With TASK on r2SCAN geometries, we obtain for Ge (Fd-3m) substitutionally doped with 1.4×10²¹ cm⁻³ As (3.12 at.%) (periodic charge-neutral doping, pristine r2SCAN lattice constants, SOC not included, using the L-valley conduction band edge) (remark: not checked against measurements) an rms electron–impurity matrix element times supercell volume at momentum transfer 1.11 Å⁻¹, 0.03 eV from the band edge of 65 eV Å³.

With DFT (r2SCAN), we obtain for GaAs (F-43m) with Te on 3.12% of the As sites (6.9×10²⁰ cm⁻³) (periodic array of neutral dopants, at the undoped r2SCAN lattice, no spin-orbit coupling) (remark: not checked against measurements) an rms electron–impurity matrix element times supercell volume at momentum transfer 0.96 Å⁻¹, 0.42 eV from the band edge of 31 eV Å³.

With LAK on r2SCAN geometries, we obtain for cubic In2O3 (space group Ia-3) in which Ti replaces 3.12% of the In atoms (9.5×10²⁰ cm⁻³) (charge-neutral periodic doping, site bonded to 6 oxygen atoms, cell fixed to the undoped r2SCAN lattice, dopant site symmetry 2, no spin-orbit interaction) (remark: not checked against measurements; another form is close in energy, and other methods may prefer it) an rms electron–impurity matrix element times supercell volume at momentum transfer 0.62 Å⁻¹, 1.21 eV from the band edge of 47 eV Å³.

Calculations on ZnO (hexagonal, P63mc) with 2.78% In occupancy on the Zn site (1.2×10²¹ cm⁻³) (periodic dopants in the neutral charge state, lattice vectors of the r2SCAN-relaxed undoped host, spin-orbit effects omitted) with DFT (r2SCAN) (remark: not checked against measurements) yield an rms electron–impurity matrix element times supercell volume at momentum transfer 0.60 Å⁻¹, 1.05 eV from the band edge of 99 eV Å³.

Calculations on ZnO (hexagonal, P63mc) with 2.78% Mg occupancy on the Zn site (1.2×10²¹ cm⁻³) (periodic dopants in the neutral charge state, lattice vectors of the r2SCAN-relaxed undoped host, spin-orbit effects omitted) with HSE06 on r2SCAN geometries (remark: not checked against measurements) yield an rms electron–impurity matrix element times supercell volume at momentum transfer 0.60 Å⁻¹, 1.05 eV from the band edge of 23 eV Å³.